Formula	Space group	Functional	Remark	Theoretical band-gap energy [eV]	lab value
full-Heusler Fe2NbAl	Fm-3m	HSE06	-	1.18	-
CuI	Pnma, orthorhombic	HSE06+D3	-	2.66	CuI (zincblende, F-43m): band gap = 3.1 eV
Ho₃CuSiSe₇	P6₃, hexagonal	HSE06	4f levels left out	2.55	-
Bi6Cu2ThO8Br8	I4/mmm	HSE06+D3	-	1.69	-
GaGeS2	P-3m1	DD-RSH-CAM with spin-orbit coupling	-	0.81	-
BiMo₂O₇(O₃)	P2₁/m, monoclinic	r2SCAN+rVV10	-	1.66	-
Zr₂Sn₂C	P3̄m1, trigonal	r2SCAN	-	0.00	-
BiAsO₃	Pna2₁, orthorhombic	r2SCAN	-	3.36	-